Computed values

| Formula | Case | Theory | Remark | Monolayer thickness (from the uncoated surface's top atom to the molecules', not counting H) [Å] |
|---|---|---|---|---|
| clean Cu(100) single-crystal surface | ordered monolayer of the phosphonic acid C4H11O3P (R-PO(OH)2 → RPO3H* + ½ H2, R = butyl), 5.26 molecules per square nanometre, with 2 in the computational cell | rev-vdW-DF2 | this kind of calculation missed its lab check; a proton has passed between the heads, so the equation gives their average form | 8.1 |